Calculated properties

With r2SCAN, we obtain for CuSr2Si3 [Fmmm] a shear modulus of 54 GPa and a Young's modulus of 128 GPa.